Calculated properties

LiBGeO4 (I-4), +0.8% biaxial strain in the (001) plane | PBEsol | lattice strain perpendicular to the (001) planes: -0.803 %